Simulation summary

Q: What does AMSET without the carriers' screening of phonons (r2SCAN's bands fitted to HSE06's, with spin-orbit coupling) give for MgB4 (space group Pnma)?
A: The hole mobility at 600 K (AMSET) is 61 cm²/(V s), the peak thermoelectric power factor (PF) for holes calculated with AMSET at 600 K is 7.4 μW/(cm K²), the Seebeck coefficient calculated with AMSET at 600 K and a hole concentration of 10¹⁹ cm⁻³ is 253 μV/K, the figure of merit zT at 600 K and optimal hole doping, using an assumed value of κl is 0.33, the AMSET hole mobility along the second-best axis at 600 K is 34 cm²/(V s) and the 1/τ_POP (holes, pure crystal, 600 K) is 97.0 per ps.

Task: estimate the AMSET without the carriers' screening of phonons (r2SCAN's bands fitted to HSE06's, with spin-orbit coupling) result for CuZn2GaTe4 (space group I-42m).
Answer: hole mobility at 600 K (AMSET) 63 cm²/(V s), peak thermoelectric power factor (PF) for holes calculated with AMSET at 600 K 20.2 μW/(cm K²), Seebeck coefficient calculated with AMSET at 600 K and a hole concentration of 10¹⁹ cm⁻³ 354 μV/K, figure of merit zT at 600 K and optimal hole doping, using an assumed value of κl 0.73, AMSET hole mobility along the second-best axis at 600 K 61 cm²/(V s) and 1/τ_POP (holes, pure crystal, 600 K) 54.9 per ps

Q: What does AMSET without the carriers' screening of phonons (r2SCAN's bands fitted to HSE06's, with spin-orbit coupling) give for K2PtSe2 (space group Immm)?
A: The hole mobility at 600 K (AMSET) is 2 cm²/(V s), the peak thermoelectric power factor (PF) for holes calculated with AMSET at 600 K is 10.7 μW/(cm K²), the Seebeck coefficient calculated with AMSET at 600 K and a hole concentration of 10¹⁹ cm⁻³ is 609 μV/K, the figure of merit zT at 600 K and optimal hole doping, using an assumed value of κl is 0.53, the AMSET hole mobility along the second-best axis at 600 K is 1 cm²/(V s) and the 1/τ_POP (holes, pure crystal, 600 K) is 568.8 per ps.

Q: What does AMSET without the carriers' screening of phonons (r2SCAN's bands fitted to HSE06's, with spin-orbit coupling) give for KGaSb4 (space group Pnma)?
A: The hole mobility at 600 K (AMSET) is 80 cm²/(V s), the peak thermoelectric power factor (PF) for holes calculated with AMSET at 600 K is 9.4 μW/(cm K²), the Seebeck coefficient calculated with AMSET at 600 K and a hole concentration of 10¹⁹ cm⁻³ is 289 μV/K, the figure of merit zT at 600 K and optimal hole doping, using an assumed value of κl is 0.45, the AMSET hole mobility along the second-best axis at 600 K is 64 cm²/(V s) and the 1/τ_POP (holes, pure crystal, 600 K) is 40.8 per ps.

Task: estimate the AMSET without the carriers' screening of phonons (r2SCAN's bands fitted to HSE06's, with spin-orbit coupling) result for AlS (space group P63/mmc).
Answer: hole mobility at 600 K (AMSET) 14 cm²/(V s), peak thermoelectric power factor (PF) for holes calculated with AMSET at 600 K 7.5 μW/(cm K²), Seebeck coefficient calculated with AMSET at 600 K and a hole concentration of 10¹⁹ cm⁻³ 431 μV/K, figure of merit zT at 600 K and optimal hole doping, using an assumed value of κl 0.39, AMSET hole mobility along the second-best axis at 600 K 3 cm²/(V s) and 1/τ_POP (holes, pure crystal, 600 K) 120.5 per ps

Q: What does AMSET without the carriers' screening of phonons (r2SCAN's bands fitted to HSE06's, with spin-orbit coupling) give for CaPb2O3 (space group Pnma)?
A: The hole mobility at 600 K (AMSET) is 1 cm²/(V s), the peak thermoelectric power factor (PF) for holes calculated with AMSET at 600 K is 2.6 μW/(cm K²), the Seebeck coefficient calculated with AMSET at 600 K and a hole concentration of 10¹⁹ cm⁻³ is 483 μV/K, the figure of merit zT at 600 K and optimal hole doping, using an assumed value of κl is 0.14, the AMSET hole mobility along the second-best axis at 600 K is 1 cm²/(V s) and the 1/τ_POP (holes, pure crystal, 600 K) is 577.5 per ps.

Q: What does AMSET without the carriers' screening of phonons (r2SCAN's bands fitted to HSE06's, with spin-orbit coupling) give for Cd4Te3Se (space group Pmm2)?
A: The hole mobility at 600 K (AMSET) is 17 cm²/(V s), the peak thermoelectric power factor (PF) for holes calculated with AMSET at 600 K is 8.5 μW/(cm K²), the Seebeck coefficient calculated with AMSET at 600 K and a hole concentration of 10¹⁹ cm⁻³ is 369 μV/K, the figure of merit zT at 600 K and optimal hole doping, using an assumed value of κl is 0.37, the AMSET hole mobility along the second-best axis at 600 K is 16 cm²/(V s) and the 1/τ_POP (holes, pure crystal, 600 K) is 154.4 per ps.

Task: estimate the AMSET without the carriers' screening of phonons (r2SCAN's bands fitted to HSE06's, with spin-orbit coupling) result for K2Te3 (space group Pnma).
Answer: hole mobility at 600 K (AMSET) 3 cm²/(V s), peak thermoelectric power factor (PF) for holes calculated with AMSET at 600 K 4.5 μW/(cm K²), Seebeck coefficient calculated with AMSET at 600 K and a hole concentration of 10¹⁹ cm⁻³ 497 μV/K, figure of merit zT at 600 K and optimal hole doping, using an assumed value of κl 0.24, AMSET hole mobility along the second-best axis at 600 K 3 cm²/(V s) and 1/τ_POP (holes, pure crystal, 600 K) 383.3 per ps

Q: What does AMSET without the carriers' screening of phonons (r2SCAN's bands fitted to HSE06's, with spin-orbit coupling) give for LiCuIn2Te4 (space group I-4)?
A: The hole mobility at 600 K (AMSET) is 41 cm²/(V s), the peak thermoelectric power factor (PF) for holes calculated with AMSET at 600 K is 16.4 μW/(cm K²), the Seebeck coefficient calculated with AMSET at 600 K and a hole concentration of 10¹⁹ cm⁻³ is 369 μV/K, the figure of merit zT at 600 K and optimal hole doping, using an assumed value of κl is 0.64, the AMSET hole mobility along the second-best axis at 600 K is 40 cm²/(V s) and the 1/τ_POP (holes, pure crystal, 600 K) is 76.6 per ps.

Task: estimate the AMSET without the carriers' screening of phonons (r2SCAN's bands fitted to HSE06's, with spin-orbit coupling) result for chalcopyrite MgSiAs2 (space group I-42d).
Answer: hole mobility at 600 K (AMSET) 59 cm²/(V s), peak thermoelectric power factor (PF) for holes calculated with AMSET at 600 K 19.0 μW/(cm K²), Seebeck coefficient calculated with AMSET at 600 K and a hole concentration of 10¹⁹ cm⁻³ 340 μV/K, figure of merit zT at 600 K and optimal hole doping, using an assumed value of κl 0.56, AMSET hole mobility along the second-best axis at 600 K 49 cm²/(V s) and 1/τ_POP (holes, pure crystal, 600 K) 50.2 per ps

Task: estimate the AMSET without the carriers' screening of phonons (r2SCAN's bands fitted to HSE06's, with spin-orbit coupling) result for ZnGaAsS (space group R3m).
Answer: hole mobility at 600 K (AMSET) 54 cm²/(V s), peak thermoelectric power factor (PF) for holes calculated with AMSET at 600 K 13.7 μW/(cm K²), Seebeck coefficient calculated with AMSET at 600 K and a hole concentration of 10¹⁹ cm⁻³ 312 μV/K, figure of merit zT at 600 K and optimal hole doping, using an assumed value of κl 0.43, AMSET hole mobility along the second-best axis at 600 K 78 cm²/(V s) and 1/τ_POP (holes, pure crystal, 600 K) 73.1 per ps

Q: What does AMSET without the carriers' screening of phonons (r2SCAN's bands fitted to HSE06's, with spin-orbit coupling) give for HgZn4S5 (space group R3m)?
A: The hole mobility at 600 K (AMSET) is 4 cm²/(V s), the peak thermoelectric power factor (PF) for holes calculated with AMSET at 600 K is 5.0 μW/(cm K²), the Seebeck coefficient calculated with AMSET at 600 K and a hole concentration of 10¹⁹ cm⁻³ is 460 μV/K, the figure of merit zT at 600 K and optimal hole doping, using an assumed value of κl is 0.25, the AMSET hole mobility along the second-best axis at 600 K is 6 cm²/(V s) and the 1/τ_POP (holes, pure crystal, 600 K) is 319.7 per ps.

Q: What does AMSET, without screening, in r2SCAN with spin-orbit coupling give for FeSi2 (space group Cmce) (temperature: 600, carriers: holes, doping: 19)?
A: The hole mobility at 600 K (AMSET) is 40 cm²/(V s), the Seebeck coefficient calculated with AMSET at 600 K and a hole concentration of 10¹⁹ cm⁻³ is 393 μV/K and the peak thermoelectric power factor (PF) for holes calculated with AMSET at 600 K is 21.4 μW/(cm K²).

Q: What does AMSET without the carriers' screening of phonons (r2SCAN's bands fitted to HSE06's, with spin-orbit coupling) give for Sr4TiN4 (space group P-1)?
A: The hole mobility at 600 K (AMSET) is 2 cm²/(V s), the peak thermoelectric power factor (PF) for holes calculated with AMSET at 600 K is 2.3 μW/(cm K²), the Seebeck coefficient calculated with AMSET at 600 K and a hole concentration of 10¹⁹ cm⁻³ is 455 μV/K, the figure of merit zT at 600 K and optimal hole doping, using an assumed value of κl is 0.13, the AMSET hole mobility along the second-best axis at 600 K is 2 cm²/(V s) and the 1/τ_POP (holes, pure crystal, 600 K) is 410.1 per ps.

Q: What does AMSET without the carriers' screening of phonons (r2SCAN's bands fitted to HSE06's, with spin-orbit coupling) give for BiZnO3 (space group R3)?
A: The hole mobility at 600 K (AMSET) is 1 cm²/(V s), the peak thermoelectric power factor (PF) for holes calculated with AMSET at 600 K is 3.3 μW/(cm K²), the Seebeck coefficient calculated with AMSET at 600 K and a hole concentration of 10¹⁹ cm⁻³ is 532 μV/K, the figure of merit zT at 600 K and optimal hole doping, using an assumed value of κl is 0.19, the AMSET hole mobility along the second-best axis at 600 K is 1 cm²/(V s) and the 1/τ_POP (holes, pure crystal, 600 K) is 495.8 per ps.

Q: What does AMSET without the carriers' screening of phonons (r2SCAN's bands fitted to HSE06's, with spin-orbit coupling) give for BaInGeH (space group P3m1)?
A: The hole mobility at 600 K (AMSET) is 125 cm²/(V s), the peak thermoelectric power factor (PF) for holes calculated with AMSET at 600 K is 13.9 μW/(cm K²), the Seebeck coefficient calculated with AMSET at 600 K and a hole concentration of 10¹⁹ cm⁻³ is 238 μV/K, the figure of merit zT at 600 K and optimal hole doping, using an assumed value of κl is 0.44, the AMSET hole mobility along the second-best axis at 600 K is 177 cm²/(V s) and the 1/τ_POP (holes, pure crystal, 600 K) is 53.5 per ps.

Task: estimate the AMSET without the carriers' screening of phonons (r2SCAN's bands fitted to HSE06's, with spin-orbit coupling) result for ReTe2 (space group P-1).
Answer: hole mobility at 600 K (AMSET) 41 cm²/(V s), Seebeck coefficient calculated with AMSET at 600 K and a hole concentration of 10¹⁹ cm⁻³ 444 μV/K, AMSET hole mobility along the second-best axis at 600 K 38 cm²/(V s), 1/τ_POP (holes, pure crystal, 600 K) 33.2 per ps, relative contribution of polar optical phonons to hole scattering in the pure crystal at 600 K 62 % and p-type power factor anisotropy at 600 K (AMSET, best-axis peak over worst-axis value at the same doping) 1.9

Q: What does AMSET without the carriers' screening of phonons (r2SCAN's bands fitted to HSE06's, with spin-orbit coupling) give for AgZn2AlTe4 (space group I-42m)?
A: The hole mobility at 600 K (AMSET) is 31 cm²/(V s), the peak thermoelectric power factor (PF) for holes calculated with AMSET at 600 K is 14.1 μW/(cm K²), the Seebeck coefficient calculated with AMSET at 600 K and a hole concentration of 10¹⁹ cm⁻³ is 376 μV/K, the figure of merit zT at 600 K and optimal hole doping, using an assumed value of κl is 0.56, the AMSET hole mobility along the second-best axis at 600 K is 30 cm²/(V s) and the 1/τ_POP (holes, pure crystal, 600 K) is 91.4 per ps.

Q: What does AMSET without the carriers' screening of phonons (r2SCAN's bands fitted to HSE06's, with spin-orbit coupling) give for AgZnGaS3 (space group Cm)?
A: The hole mobility at 600 K (AMSET) is 7 cm²/(V s), the peak thermoelectric power factor (PF) for holes calculated with AMSET at 600 K is 7.0 μW/(cm K²), the Seebeck coefficient calculated with AMSET at 600 K and a hole concentration of 10¹⁹ cm⁻³ is 464 μV/K, the figure of merit zT at 600 K and optimal hole doping, using an assumed value of κl is 0.35, the AMSET hole mobility along the second-best axis at 600 K is 3 cm²/(V s) and the 1/τ_POP (holes, pure crystal, 600 K) is 231.0 per ps.

Q: What does AMSET without the carriers' screening of phonons (r2SCAN's bands fitted to HSE06's, with spin-orbit coupling) give for wurtzite-stannite Cu2HgSiS4?
A: The hole mobility at 600 K (AMSET) is 5 cm²/(V s), the peak thermoelectric power factor (PF) for holes calculated with AMSET at 600 K is 10.5 μW/(cm K²), the Seebeck coefficient calculated with AMSET at 600 K and a hole concentration of 10¹⁹ cm⁻³ is 474 μV/K, the figure of merit zT at 600 K and optimal hole doping, using an assumed value of κl is 0.41, the AMSET hole mobility along the second-best axis at 600 K is 4 cm²/(V s) and the 1/τ_POP (holes, pure crystal, 600 K) is 250.3 per ps.

Q: What does AMSET without the carriers' screening of phonons (r2SCAN's bands fitted to HSE06's, with spin-orbit coupling) give for Cs2TeSe3 (space group P21/c)?
A: The hole mobility at 600 K (AMSET) is 0.0 cm²/(V s), the peak thermoelectric power factor (PF) for holes calculated with AMSET at 600 K is 0.5 μW/(cm K²), the Seebeck coefficient calculated with AMSET at 600 K and a hole concentration of 10¹⁹ cm⁻³ is 479 μV/K, the figure of merit zT at 600 K and optimal hole doping, using an assumed value of κl is 0.03, the AMSET hole mobility along the second-best axis at 600 K is 0.0 cm²/(V s) and the 1/τ_POP (holes, pure crystal, 600 K) is 912.0 per ps.

Task: estimate the AMSET without the carriers' screening of phonons (r2SCAN's bands fitted to HSE06's, with spin-orbit coupling) result for ε-Lu2S3.
Answer: hole mobility at 600 K (AMSET) 5 cm²/(V s), peak thermoelectric power factor (PF) for holes calculated with AMSET at 600 K 4.1 μW/(cm K²), Seebeck coefficient calculated with AMSET at 600 K and a hole concentration of 10¹⁹ cm⁻³ 411 μV/K, figure of merit zT at 600 K and optimal hole doping, using an assumed value of κl 0.21, AMSET hole mobility along the second-best axis at 600 K 5 cm²/(V s) and 1/τ_POP (holes, pure crystal, 600 K) 329.8 per ps

Task: estimate the AMSET without the carriers' screening of phonons (r2SCAN's bands fitted to HSE06's, with spin-orbit coupling) result for Y2ScN3 (space group P-3m1).
Answer: hole mobility at 600 K (AMSET) 26 cm²/(V s), peak thermoelectric power factor (PF) for holes calculated with AMSET at 600 K 14.9 μW/(cm K²), Seebeck coefficient calculated with AMSET at 600 K and a hole concentration of 10¹⁹ cm⁻³ 348 μV/K, figure of merit zT at 600 K and optimal hole doping, using an assumed value of κl 0.49, AMSET hole mobility along the second-best axis at 600 K 25 cm²/(V s) and 1/τ_POP (holes, pure crystal, 600 K) 123.9 per ps

Task: estimate the AMSET without the carriers' screening of phonons (r2SCAN's bands fitted to HSE06's, with spin-orbit coupling) result for TaBO4 (space group I41/amd).
Answer: hole mobility at 600 K (AMSET) 4 cm²/(V s), peak thermoelectric power factor (PF) for holes calculated with AMSET at 600 K 3.7 μW/(cm K²), Seebeck coefficient calculated with AMSET at 600 K and a hole concentration of 10¹⁹ cm⁻³ 455 μV/K, figure of merit zT at 600 K and optimal hole doping, using an assumed value of κl 0.20, AMSET hole mobility along the second-best axis at 600 K 5 cm²/(V s) and 1/τ_POP (holes, pure crystal, 600 K) 216.3 per ps

Task: estimate the AMSET without the carriers' screening of phonons (r2SCAN's bands fitted to HSE06's, with spin-orbit coupling) result for Sc2TeS2 (space group Immm).
Answer: hole mobility at 600 K (AMSET) 46 cm²/(V s), peak thermoelectric power factor (PF) for holes calculated with AMSET at 600 K 5.4 μW/(cm K²), Seebeck coefficient calculated with AMSET at 600 K and a hole concentration of 10¹⁹ cm⁻³ 249 μV/K, figure of merit zT at 600 K and optimal hole doping, using an assumed value of κl 0.25, AMSET hole mobility along the second-best axis at 600 K 27 cm²/(V s) and 1/τ_POP (holes, pure crystal, 600 K) 113.2 per ps

Task: estimate the AMSET without the carriers' screening of phonons (r2SCAN's bands fitted to HSE06's, with spin-orbit coupling) result for CsK2Ag3As2 (space group R-3m).
Answer: hole mobility at 600 K (AMSET) 10 cm²/(V s), peak thermoelectric power factor (PF) for holes calculated with AMSET at 600 K 9.3 μW/(cm K²), Seebeck coefficient calculated with AMSET at 600 K and a hole concentration of 10¹⁹ cm⁻³ 384 μV/K, figure of merit zT at 600 K and optimal hole doping, using an assumed value of κl 0.32, AMSET hole mobility along the second-best axis at 600 K 11 cm²/(V s) and 1/τ_POP (holes, pure crystal, 600 K) 220.1 per ps

Q: What does AMSET without the carriers' screening of phonons (r2SCAN's bands fitted to HSE06's, with spin-orbit coupling) give for double perovskite Ba2InSbO6?
A: The hole mobility at 600 K (AMSET) is 1 cm²/(V s), the peak thermoelectric power factor (PF) for holes calculated with AMSET at 600 K is 4.6 μW/(cm K²), the Seebeck coefficient calculated with AMSET at 600 K and a hole concentration of 10¹⁹ cm⁻³ is 572 μV/K, the figure of merit zT at 600 K and optimal hole doping, using an assumed value of κl is 0.25, the AMSET hole mobility along the second-best axis at 600 K is 1 cm²/(V s) and the 1/τ_POP (holes, pure crystal, 600 K) is 710.9 per ps.

Q: What does AMSET without the carriers' screening of phonons (r2SCAN's bands fitted to HSE06's, with spin-orbit coupling) give for AgZn2InTe4 (space group I-42m)?
A: The hole mobility at 600 K (AMSET) is 40 cm²/(V s), the peak thermoelectric power factor (PF) for holes calculated with AMSET at 600 K is 14.6 μW/(cm K²), the Seebeck coefficient calculated with AMSET at 600 K and a hole concentration of 10¹⁹ cm⁻³ is 357 μV/K, the figure of merit zT at 600 K and optimal hole doping, using an assumed value of κl is 0.59, the AMSET hole mobility along the second-best axis at 600 K is 40 cm²/(V s) and the 1/τ_POP (holes, pure crystal, 600 K) is 74.8 per ps.

Q: What does AMSET without the carriers' screening of phonons (r2SCAN's bands fitted to HSE06's, with spin-orbit coupling) give for chalcopyrite MgSnAs2 (space group I-42d)?
A: The hole mobility at 600 K (AMSET) is 43 cm²/(V s), the peak thermoelectric power factor (PF) for holes calculated with AMSET at 600 K is 23.4 μW/(cm K²), the Seebeck coefficient calculated with AMSET at 600 K and a hole concentration of 10¹⁹ cm⁻³ is 392 μV/K, the figure of merit zT at 600 K and optimal hole doping, using an assumed value of κl is 0.76, the AMSET hole mobility along the second-best axis at 600 K is 41 cm²/(V s) and the 1/τ_POP (holes, pure crystal, 600 K) is 59.6 per ps.

Q: What does AMSET without the carriers' screening of phonons (r2SCAN's bands fitted to HSE06's, with spin-orbit coupling) give for Li2SnSeS2 (space group Cmc21)?
A: The hole mobility at 600 K (AMSET) is 4 cm²/(V s), the peak thermoelectric power factor (PF) for holes calculated with AMSET at 600 K is 4.9 μW/(cm K²), the Seebeck coefficient calculated with AMSET at 600 K and a hole concentration of 10¹⁹ cm⁻³ is 468 μV/K, the figure of merit zT at 600 K and optimal hole doping, using an assumed value of κl is 0.25, the AMSET hole mobility along the second-best axis at 600 K is 4 cm²/(V s) and the 1/τ_POP (holes, pure crystal, 600 K) is 285.4 per ps.

Q: What does AMSET without the carriers' screening of phonons (r2SCAN's bands fitted to HSE06's, with spin-orbit coupling) give for Ga2SiSe (space group I-42d)?
A: The hole mobility at 600 K (AMSET) is 42 cm²/(V s), the peak thermoelectric power factor (PF) for holes calculated with AMSET at 600 K is 47.1 μW/(cm K²), the Seebeck coefficient calculated with AMSET at 600 K and a hole concentration of 10¹⁹ cm⁻³ is 449 μV/K, the figure of merit zT at 600 K and optimal hole doping, using an assumed value of κl is 1.18, the AMSET hole mobility along the second-best axis at 600 K is 43 cm²/(V s) and the 1/τ_POP (holes, pure crystal, 600 K) is 63.7 per ps.

Task: estimate the AMSET without the carriers' screening of phonons (r2SCAN's bands fitted to HSE06's, with spin-orbit coupling) result for Ca4Ag2O7 (space group P21/c).
Answer: hole mobility at 600 K (AMSET) 5 cm²/(V s), peak thermoelectric power factor (PF) for holes calculated with AMSET at 600 K 3.9 μW/(cm K²), Seebeck coefficient calculated with AMSET at 600 K and a hole concentration of 10¹⁹ cm⁻³ 420 μV/K, figure of merit zT at 600 K and optimal hole doping, using an assumed value of κl 0.21, AMSET hole mobility along the second-best axis at 600 K 6 cm²/(V s) and 1/τ_POP (holes, pure crystal, 600 K) 297.7 per ps